Computed values

| formula | space group | system | method | result |
|---|---|---|---|---|
| Hf3WC4 | Cmmm | (201) surface | r2SCAN | surface energy σ 1.6 J/m^2 |
| DyFeSi | P4/nmm | - | r2SCAN | heat of formation -0.6 eV per atom |
| MnIr2Pd | P4/nmm | (0 0 1) surface, slab: large | RPBE | E_ad of H using RPBE -0.14 eV |
| Ti2AgCd | P4mm | (001) surface, slab: large | r2SCAN | fluorine adsorption energy calculated with the r²SCAN functional -0.86 eV |